First-principles data

Compound	Space group	System	Method	ΔH_sol(Th on Hf site) [eV]	ΔH_sol(Th on Hf site) at saturation [eV]	ΔV per Th-for-Hf substitution [Å³]	Binding energy between a vacancy and substitutional thorium on the hafnium site [eV]
HfGe	Pnma	dilute Th solute	r2SCAN	-0.30	1.60	16.8	0.12